Calculated properties

r2SCAN gives monoclinic BaCaCoN2 (C2/m, no. 12) (remark: without scattering by spins) a r2SCAN-BTE κ_l ∥ a at 300 K of 6.00 W/m-K, a lattice thermal conductivity along the b axis at 300 K (BTE, r2SCAN) of 4.98 W/m-K, a κ_L,c(300 K) from DFT (r2SCAN) + phonon BTE of 4.36 W/m-K, a Tr(κ_L)/3 of the isotopically pure material at 300 K (BTE, r2SCAN functional) of 4.86 W/m-K and a max. principal κ_L (300 K, BTE, r2SCAN) of 6.02 W/m-K.
r2SCAN gives tetragonal Li2BeSiS4(1 1 2) (I-4, no. 82) a surface formation energy of 0.58 J/m2.